{"formula": "RuIn3", "sg": "P42/mnm, no. 136", "case": "-1.5% (110) biaxial strain", "xc": "HSE06", "out-of-plane strain normal to (110) [%]": 1.025}
{"formula": "Cu6TaVTe8", "sg": "P-4m2, no. 115", "case": "+1% (110) biaxial strain", "xc": "HSE06", "out-of-plane strain normal to (110) [%]": -0.511}